Computed values

compound	symmetry	system	functional	remark	result
Cr2 Ru1 V3	P4/mmm	-	HSE06 hybrid DFT	-	density of states within about 0.2 eV of the Fermi level 0.550 states/eV per atom
BaSrIn	F-43m	(110) surface, 8.6 Å film	r2SCAN+SOC	-	density of states within about 0.2 eV of the Fermi level 1.525 states/eV per atom
In1 La1 O1	P4/nmm	neutral point defect H_i, 24-atom cell, from the pure elements	SevenNet-0 (machine-learned potential)	-	formation energy 0.0 eV
Br4 Na1 Tl3	Cmmm	point defect Te_Br (next to 2 Na and 4 Tl), 25% Te	r2SCAN meta-GGA	doubtful	net spin moment of the cell 0.334 μB; largest spin moment on one atom 0.177 μB
Ge1 Si10 Sn1	Pmm2	point defect Pb_Si (site 8 of 10), 1 in 20	MACE-MPA-0 (machine-learned potential)	-	substitution energy 1.0 eV
As2Te3	-	neutral As vacancy in a sheet, 35-atom cell, As-rich	DFT (PBEsol)	doubtful	formation energy 1.3 eV
K1 Na1 Rb1 Sb1	P-3m1	-	MS1	doubtful: it includes the strain energy of another functional's geometry	formation energy -0.4 eV/atom
Pt2Al3	P-3m1	neutral Pt-on-Al antisite (11-fold site), 45-atom cell, Pt-rich	HSE06 hybrid DFT	doubtful: it includes the strain energy of another functional's geometry	formation energy -0.3 eV
H2 Hf2 Pd1	I4/mmm	(101) facet, 9.2 Å film	r2SCAN meta-GGA	-	surface energy 2.0 J/m2
Pd2 Se3	Pbcn	(010) facet, 13.0 Å film	r2SCAN meta-GGA	-	surface energy 0.6 J/m2
chalcopyrite CuBSe2	-	point defect Fe_Cu, 1 in 8	OFR2	doubtful: it includes the strain energy of another functional's geometry	substitution energy 0.8 eV
Hf1 P6 Zr5	C2/m	point defect Ti_Zr (site 3 of 3), 1 in 15	r2SCAN meta-GGA	-	density of states within about 0.4 eV of the Fermi level 0.511 states/eV per atom